r²SCAN+rVV10 gives the reaction As-As + H2 → As-H + H-As of one molecule with one As-As bond in As₂Se₃ glass (at one 2.54 Å bond picked for a low product, with the attacked As bonded to 2 Se and 1 As, and the leaving As to 2 Se and 1 As at angles of 84° and 114° to the bond, at the transition state) (remark: a learned potential made the glass; a higher saddle may lie on the way) an As–As distance between the attacked center and the leaving atom of 3.45 Å, a distance of the molecule's attacking hydrogen atom from the attacked arsenic atom of 2.02 Å, a H···H distance (attacking atom of the molecule to transferred atom) of 0.83 Å and a distance between the leaving-group arsenic and the transferring hydrogen of 2.04 Å.